Computed values

periclase (MgO), Pb at the Mg position, charge +2, atom: Mg with 6 O at 2.04 to 2.17 Å, 3.1 Å from the defect; HSE06 ΔSCF on r2SCAN geometries (remark: such values missed their lab check, which had only other elements; the frozen core may make Mg's shifts 10 to 20% too large); Mg 2p binding energy shift with respect to the pristine bulk 0.90 eV